Relaxed structures from a DFT study of the reaction Si3H8* + I* → SiH3SiH2SiH2* + HI* on Si-terminated TaSi2(10-12) precovered with 6.5 I per nm²

They can include metastable forms and reference structures, such as a clean host or a free molecule. Learned potentials proposed many of the starting structures, and made any amorphous part.

A slab (I10Si60Ta27), relaxed in rev-vdW-DF2 with the first 45 atoms held:
97
Lattice="14.3049 0 0 -4.6427 10.6756 0 0 0 27.5" pbc="T T F"
Si 10.787 1.638 6
Si 6.519 2.264 6.038
Si -0.298 5.197 6
Si 9.74 5.822 6.038
Si 2.923 8.755 6
Si -1.344 9.381 6.038
Si 13.721 0.529 6.488
Si 2.636 4.087 6.488
Si 5.857 7.646 6.488
Ta 8.317 0.564 6.88
Si 4.068 1.101 6.86
Ta 11.538 4.123 6.88
Si 7.289 4.66 6.86
Ta 0.454 7.681 6.88
Si 10.509 8.218 6.86
Ta 0.257 3.004 7.31
Ta 3.478 6.563 7.31
Ta 6.698 10.121 7.31
Ta 1.67 0.107 7.74
Ta 4.891 3.665 7.74
Ta 8.112 7.224 7.74
Si 9.069 3.049 7.759
Si -2.015 6.607 7.759
Si 1.205 10.166 7.759
Si 12.182 1.921 8.132
Si 1.098 5.48 8.132
Si 4.319 9.038 8.132
Si 6.761 2.045 8.581
Si 2.493 2.671 8.62
Si 9.981 5.604 8.581
Si 5.714 6.229 8.62
Si -1.103 9.162 8.581
Si 8.935 9.788 8.62
Si 9.695 0.936 9.069
Si -1.389 4.494 9.069
Si 1.831 8.053 9.069
Si 0.042 1.508 9.442
Si 3.263 5.067 9.442
Si 6.483 8.625 9.442
Ta 4.291 0.971 9.461
Ta 7.512 4.53 9.461
Ta 10.733 8.088 9.461
Ta 10.536 3.411 9.891
Ta -0.548 6.97 9.891
Ta 2.672 10.528 9.891
Ta 11.94 0.521 10.267
Si 5.013 3.414 10.298
Ta 0.864 4.093 10.334
Si 8.278 7.026 10.316
Ta 4.091 7.636 10.296
Si -2.814 10.588 10.338
Si 8.157 2.314 10.686
Si 11.352 5.88 10.666
Si 0.313 9.42 10.733
Si 1.723 6.683 11.111
Si 4.929 10.179 11.14
Si 12.787 3.077 11.21
Si 5.888 5.98 11.165
Si 9.135 9.576 11.159
Si 2.642 2.455 11.269
Si 5.645 1.344 11.733
Si 8.907 4.882 11.701
Si -2.141 8.46 11.746
Ta 3.556 4.989 11.95
Ta 0.214 1.375 12.01
Si -0.866 5.436 12.022
Si 10.35 1.885 12.137
Ta 6.74 8.548 12.112
Si 2.564 9.016 12.145
Ta 6.499 3.783 12.354
Ta 9.742 7.376 12.413
Ta 3.32 0.216 12.46
Ta 7.914 0.843 12.813
Ta 11.111 4.407 12.808
Si 12.103 0.341 12.866
Si 1.231 4.936 12.943
Si 4.411 7.527 12.904
Ta 0.157 7.83 12.881
Si 7.359 6.23 13.044
Si -3.711 9.874 13.142
Si 4.111 2.736 13.184
Si 8.776 3.16 13.493
Si -2.31 6.707 13.535
Si 0.94 10.226 13.514
Si 5.089 9.942 13.765
Si 12.447 2.453 13.882
Si 2.401 6.773 13.95
I 0.839 2.889 14.5
I 8.462 8.509 14.745
I 6.181 5.084 15.053
I -2.213 10.475 15.294
I 6.668 0.747 15.502
I 9.876 4.366 15.487
I -0.832 7.088 15.574
I 5.147 9.167 16.219
I 12.279 1.539 16.314
I 2.662 6.019 16.357
